Calculations on the initial uptake of isopropoxodimethylaluminium after the inhibitor bis(dimethylamino)dimethylsilane (100 Pa; a layer with a one-molecule gap in each cell wherever it stays) on bare copper(111) versus amorphous SiO₂, OH coverage 4.1 nm⁻² (precursor at 10 Pa) with transition-state theory on r²SCAN+rVV10 (no better than guessing on published processes) (remark: this method missed its lab check on sticking probabilities; first steps on ideal surfaces, not a film's selectivity; one patch of a glass that a learned potential made; the reference surface relaxed to a lower form; the slab has a lower form; this approach missed its lab check on selectivity; uptake on Cu(111) may be too high; uptake on SiO2 may be too high) yield a log10 of the relative uptake rate on Cu(111) versus SiO₂ at 150 °C of 0.1, a log10 of the relative uptake rate on Cu(111) versus SiO₂ at 250 °C of 0.3 and a log10 of the relative uptake rate on Cu(111) versus SiO₂ at 350 °C of 0.7.